Simulation summary

WReS3Te (P21/m, no. 11) | DFT (LDA) (remark: doubtful: it includes the strain energy of another functional's geometry) | heat of formation -0.55 eV per atom
Ti3PtSi4 (Pm, no. 6) | DFT-PBEsol | crystal density 6.468 g/cm³ | average distance from each atom to its closest neighbor 2.463 Å | length of lattice vector a 4.923 Å | length of lattice vector b 3.716 Å | unit cell dimension c 6.331 Å | cell angle beta (conventional cell) 91.64 deg
GeMoO5 (Pmn21, no. 31), ε_[010] = -1.5%, uniaxial | PET-OMat-S (machine-learned potential) | atomic volume 12.5 A^3/atom
Hf2Ti5N7 (Immm, no. 71), (001) in-plane biaxial strain of -2.4% | DFT-PBEsol | longest Hf–X distance (X = first-shell neighbor) 2.244 Å | lattice strain perpendicular to the (001) planes 1.697 %
PtPd2Ni (Pmm2, no. 25) | DFT (LDA) | DOS within ~0.2 eV of E_F 1.865 states/eV per atom | average Fermi velocity 2.321 10⁵ m/s | spin polarisation in the vicinity of the Fermi level -30.82 % | largest local magnetic moment (spin contribution) 0.660 Bohr magnetons
BaYMnO4 (Pnma, no. 62) | PBE+U | atomic volume 13.8 A^3/atom
PdNi5 (P-6m2, no. 187) | LDA (VWN) | calculated energy gap 0.00 eV
ordered MoS1.25Se0.75 (Pm, no. 6) | GW (G0W0@PBE) | calculated energy gap 1.07 eV
Sn6CO (P312, no. 149) | MACE-MPA-0 (machine-learned potential) (remark: doubtful: it relaxed to a cell whose proportions differ from the given one's by over 8%) | atomic volume 21.8 A^3/atom
elpasolite Cs2AgSbCl6, sheared by +5.4% between the [110] and [001] axes | DFT-PBEsol | mean clamped-ion dielectric constant 4.848 | directionally averaged long-wavelength refractive index 2.202
HfO2 (P42/nmc), +1.6% uniaxial strain along [100] | vdW-DF2 | strain energy 1.559 meV/atom | uniaxial stress (tension positive) 2.860 GPa
Nb2SiN (P4/mmm, no. 123), sheared by +2.25% between the [110] and [001] axes | DFT-r2SCAN | average distance from each atom to its closest neighbor 2.390 Å | smallest first-neighbour distance of silicon 2.390 Å | longest Si–X distance (X = first-shell neighbor) 2.430 Å
half-Heusler HfPtGe | DFT (LDA) | C44 88.22 GPa | Hill-averaged Poisson ratio 0.332 | aggregate compressional wave velocity V_P 4.567 km/s | v_t (polycrystal) 2.290 km/s | Debye characteristic temperature from elastic data 288.8 K
Sc2AlN3 (Immm, no. 71) | DFT-PBEsol | G_H 159.3 GPa | modulus of elasticity (Hill average) 385.7 GPa
double perovskite Sr2MgWO6 (I4/m, no. 87), [001] axis strained by +1%, remaining dimensions unchanged | DFT (LDA) | average distance from each atom to its closest neighbor 2.058 Å | smallest first-neighbour distance of oxygen 1.914 Å | longest O–X distance (X = first-shell neighbor) 2.064 Å
Ge3N4 (P31c), +2% biaxial strain in the (0001) plane | HSE06@PBE | calculated energy gap 3.19 eV